First-principles data

reaction of Mo(C6H6)(CO)3 gas with 6 HCOOH gas to form solid molybdenum, 15 CO(g) and 9 H2(g)
functional: r2SCAN+rVV10//rev-vdW-DF2
remark: this method missed its lab check, putting depositions too far uphill
electronic reaction energy: 18.52 eV
reaction free energy with each gas at 1 bar (200 °C): 4.51 eV
reaction free energy with each gas at 1 bar (300 °C): 2.13 eV
reaction free energy with each gas at 1 bar (400 °C): -0.26 eV

reaction Ru(acac)3(g) + 3/2 Al(CH3)3(g) → Ru(s) + 3/2 Al(acac)(CH3)2(g) + 15/4 C2H4(g) + 3/2 CO2(g), acac: acetylacetonate
functional: rev-vdW-DF2
remark: this method missed its lab check, putting depositions too far uphill
electronic reaction energy: -1.26 eV
reaction free energy with each gas at 1 bar (200 °C): -4.45 eV
reaction free energy with each gas at 1 bar (300 °C): -5.06 eV
reaction free energy with each gas at 1 bar (400 °C): -5.66 eV

reaction Co(CO)3(NO)(g) + 2/3 Si3H8(g) → CoSi2(s) + 3 CO(g) + 1/6 H2(g) + NH3(g) + H2O(g)
functional: r2SCAN+rVV10//rev-vdW-DF2
remark: this method missed its lab check, putting depositions too far uphill
electronic reaction energy: -2.59 eV
reaction free energy with each gas at 1 bar (200 °C): -4.41 eV
reaction free energy with each gas at 1 bar (300 °C): -4.83 eV
reaction free energy with each gas at 1 bar (400 °C): -5.24 eV

the reaction MoI4(g) + Si3H8(g) → MoSi2(s) + SiI4(g) + 4 H2(g)
functional: rev-vdW-DF2
remark: this method missed its lab check, putting depositions too far uphill
electronic reaction energy: -3.69 eV
reaction free energy with each gas at 1 bar (200 °C): -4.96 eV
reaction free energy with each gas at 1 bar (300 °C): -5.19 eV
reaction free energy with each gas at 1 bar (400 °C): -5.42 eV

the reaction 2 Ir(Me-amd)(CO)2(g) + 11 AlH3(N(CH3)3)(g) → Ir2Al9(s) + 2 AlH2(Me-amd)(g) + 11 N(CH3)3(g) + 4 CO(g) + 29/2 H2(g), Me-amd: N,N'-dimethylacetamidinate
functional: rev-vdW-DF2
remark: this method missed its lab check, putting depositions too far uphill
electronic reaction energy: -4.47 eV
reaction free energy with each gas at 1 bar (200 °C): -16.17 eV
reaction free energy with each gas at 1 bar (300 °C): -18.41 eV
reaction free energy with each gas at 1 bar (400 °C): -20.67 eV

reaction 2 RuCl4(g) + 7/2 Si2H6(g) → Ru2Si3(s) + 4 SiCl2(g) + 21/2 H2(g)
functional: rev-vdW-DF2
remark: this method missed its lab check, putting depositions too far uphill
electronic reaction energy: -8.62 eV
reaction free energy with each gas at 1 bar (200 °C): -13.94 eV
reaction free energy with each gas at 1 bar (300 °C): -14.93 eV
reaction free energy with each gas at 1 bar (400 °C): -15.93 eV

the reaction Rh(cod)Cp(g) + 13 O2(g) → Rh(s) + 13 CO2(g) + 17/2 H2(g), cod: 1,5-cyclooctadiene
functional: optB88-vdW//rev-vdW-DF2
remark: this method missed its lab check, putting depositions too far uphill
electronic reaction energy: -51.60 eV
reaction free energy with each gas at 1 bar (200 °C): -56.98 eV
reaction free energy with each gas at 1 bar (300 °C): -57.86 eV
reaction free energy with each gas at 1 bar (400 °C): -58.76 eV

reaction Ir(cod)Cp(g) + 13/2 N2H4(g) → Ir(s) + 13 HCN(g) + 15 H2(g), cod: 1,5-cyclooctadiene
functional: optB88-vdW//rev-vdW-DF2
remark: this method missed its lab check, putting depositions too far uphill
electronic reaction energy: 13.69 eV
reaction free energy with each gas at 1 bar (200 °C): -4.46 eV
reaction free energy with each gas at 1 bar (300 °C): -7.38 eV
reaction free energy with each gas at 1 bar (400 °C): -10.35 eV

reaction Rh(CH2CHCH2)3(g) + AlI3(g) + 3/2 H2(g) → RhAl(s) + 3 CH3CHCH2(g) + 3/2 I2(g)
functional: rev-vdW-DF2
remark: this method missed its lab check, putting depositions too far uphill
electronic reaction energy: -1.34 eV
reaction free energy with each gas at 1 bar (200 °C): -2.17 eV
reaction free energy with each gas at 1 bar (300 °C): -2.38 eV
reaction free energy with each gas at 1 bar (400 °C): -2.59 eV

reaction Ni(Me-amd)2(g) + 2 SiH4(g) → NiSi2(s) + 2 CH3NC(CH3)NCH2(g) + 5 H2(g), Me-amd: N,N'-dimethylacetamidinate
functional: r2SCAN+rVV10//rev-vdW-DF2
remark: this method missed its lab check, putting depositions too far uphill
electronic reaction energy: 0.71 eV
reaction free energy with each gas at 1 bar (200 °C): -2.04 eV
reaction free energy with each gas at 1 bar (300 °C): -2.53 eV
reaction free energy with each gas at 1 bar (400 °C): -3.02 eV

reaction 2 Al(CH3CH(CH2)CH3)3(g) + Ir(C2H4)2Cp(g) → IrAl(s) + AlCp(g) + 6 CH3C(CH2)CH3(g) + 2 C2H4(g) + 3 H2(g)
functional: rev-vdW-DF2
remark: this method missed its lab check, putting depositions too far uphill
electronic reaction energy: 2.94 eV
reaction free energy with each gas at 1 bar (200 °C): -4.43 eV
reaction free energy with each gas at 1 bar (300 °C): -5.76 eV
reaction free energy with each gas at 1 bar (400 °C): -7.08 eV

reaction Ru(acac)3(g) + SiH4(g) → RuSi(s) + 3 CH3CHO(g) + 3 C2H4(g) + 3 CO(g) + 1/2 H2(g), acac: acetylacetonate
functional: r2SCAN+rVV10//rev-vdW-DF2
remark: this method missed its lab check, putting depositions too far uphill
electronic reaction energy: 5.25 eV
reaction free energy with each gas at 1 bar (200 °C): -1.09 eV
reaction free energy with each gas at 1 bar (300 °C): -2.31 eV
reaction free energy with each gas at 1 bar (400 °C): -3.52 eV

overall reaction PtCl2(CO)2(g) + 4 SiH3Cl(g) = PtSi(s) + 3 SiCl2(g) + 2 CO(g) + 6 H2(g)
functional: optB88-vdW//rev-vdW-DF2
remark: this method missed its lab check, putting depositions too far uphill
electronic reaction energy: 2.20 eV
reaction free energy with each gas at 1 bar (200 °C): -1.85 eV
reaction free energy with each gas at 1 bar (300 °C): -2.60 eV
reaction free energy with each gas at 1 bar (400 °C): -3.36 eV

reaction NiCl2(g) + SiH3Cl(g) → NiSi(s) + Cl2(g) + H2(g) + HCl(g)
functional: rev-vdW-DF2
remark: this method missed its lab check, putting depositions too far uphill
electronic reaction energy: -0.16 eV
reaction free energy with each gas at 1 bar (200 °C): -0.50 eV
reaction free energy with each gas at 1 bar (300 °C): -0.56 eV
reaction free energy with each gas at 1 bar (400 °C): -0.62 eV

reaction 13/6 [Al(N(CH3)2)3]2(g) + TiBr4(g) → Al3Ti(s) + 4/3 AlBr3(g) + 13 CH3NCH2(g) + 13/2 H2(g)
functional: RPBE//rev-vdW-DF2
remark: this method missed its lab check, putting depositions too far uphill
electronic reaction energy: 16.32 eV
reaction free energy with each gas at 1 bar (200 °C): 0.68 eV
reaction free energy with each gas at 1 bar (300 °C): -2.07 eV
reaction free energy with each gas at 1 bar (400 °C): -4.82 eV

reaction 4 Ir(C2H4)2Cp(g) + 7 SiH2Cl2(g) → Ir4Si5(s) + 4 CpH(g) + 2 SiCl2(g) + 8 C2H4(g) + 10 HCl(g)
functional: rev-vdW-DF2
remark: this method missed its lab check, putting depositions too far uphill
electronic reaction energy: 3.60 eV
reaction free energy with each gas at 1 bar (200 °C): -5.78 eV
reaction free energy with each gas at 1 bar (300 °C): -7.62 eV
reaction free energy with each gas at 1 bar (400 °C): -9.45 eV